Simulation summary

We ran DFT-HSE06 on Ba₃O₉Re₂ (space group C2) (remark: the crystal is unstable) and found that its energy released on CO₂ uptake is 2.01 eV per molecule.
We ran DFT-r2SCAN on Bi₂CaO₆Si (space group P2₁/m) and found that its net magnetic moment μ is 0.00 μ_B/atom.
We ran DFT-r2SCAN on H₃IrSc (space group Cmcm) and found that its mean reaction energy for full H₂ release is 0.68 eV per molecule and its total mass fraction releasable as H₂ is 1.26 %.
We ran DFT-HSE06 on BiFr₅H₂ (space group I4/mcm) and found that its calculated Eg is 0.66 eV.